DFT results

Within OFR2, CsRbNa2Se2 [No. 99] is found to have a computed minimum direct band gap of 2.413 eV.

Within SevenNet-0 (machine-learned potential), HfTaNbC3 [No. 44] (under uniaxial strain of -1% in the [100] direction) is found to have an E_strained − E_unstrained of 1.127 meV per atom and a stress along the uniaxial loading direction (positive for tension) of -3.092 GPa.

Within PBEsol, LuHg [No. 221] (at the lattice parameters of LiHg) is found to have an average distance from each atom to its closest neighbor of 2.826 Å and a mean distance d_avg of the 8 nearest atoms from the Lu site of 2.826 Å.

Within WC, Li2SOH2 [Pmn21] (remark: doubtful: it relaxed to a cell whose proportions differ from the given one's by over 8%) is found to have a ΔH_f of -1.22 eV atom⁻¹.

Within HSE06, Sr2SiF8 [No. 12] (under uniaxial strain of +2% in the [001] direction) is found to have a computed minimum direct band gap of 8.835 eV, an E_strained − E_unstrained of 1.870 meV per atom and a stress along the uniaxial loading direction (positive for tension) of 2.043 GPa.

Within r²SCAN, BaPtGa [No. 194] is found to have a phonon-limited basal-plane resistivity at 300 K of 34.98 μΩ-cm, a ρ_ph(300 K) along c of 74.10 μΩ-cm, an electron-phonon coupling constant λ of 0.645 and an electron mean free path at 300 K of 3.741 nm.

Within r²SCAN, lithium hexafluoroniobate (LiNbF6) [No. 12] is found to have a cell volume per atom of 14.1 Å³/atom.

Within r²SCAN, TiNb2Mo3 [No. 123] is found to have a ρλ along the c-axis of 6.784 10⁻¹⁶ Ω m².

Mg2Si2PSbAs2 [No. 5] (ε_biax = -3% in the (001) plane) was studied in rSCAN, where its computed band-gap energy equals 1.10 eV.

Within PET-MAD-S 1.6 (machine-learned potential), GeSnO4 [Pmmm] is found to have an orientation-averaged phonon thermal conductivity at 300 K of 15.81 W/(m·K) and an orientation-averaged phonon thermal conductivity at 300 K for isotopically pure material of 16.34 W/(m·K).

Within LDA, AgScSnO4 [No. 82] (remark: doubtful: it includes the strain energy of another functional's geometry) is found to have a ΔH_f of -1.89 eV atom⁻¹.

Within r²SCAN, magnesium germanium phosphide (MgGeP2) [No. 122] (ε_biax = -1% in the (100) plane) (remark: without LO-TO splitting) is found to have a highest phonon wavenumber at q = 0 (without LO–TO splitting) of 394 1/cm.

Mg2Cd3S2Te3 [No. 44] was studied in LDA (remark: doubtful: it includes the strain energy of another functional's geometry), where its ΔH_f equals -0.68 eV atom⁻¹.

Within MACE-MPA-0 (machine-learned potential), RbKS5 [Cm] is found to have a cell volume per atom of 33.3 Å³/atom.

Within SOGGA, hexagonal yttrium disilicide (under uniaxial strain of -0.8% in the [0001] direction) is found to have a lowest ω_opt(Γ) (< 0 if imaginary) of 155.1 1/cm.

Within PBEsol, Ca4N2Se [No. 63] is found to have a directionally averaged hole effective mass (harmonic mean) of 1.017 m_0, an isotropic shear modulus μ (Hill approximation) of 38.57 GPa, a modulus of elasticity (Hill average) of 97.20 GPa, a VRH Poisson's ratio of 0.260 and a v_L (polycrystal) of 6.006 km/s.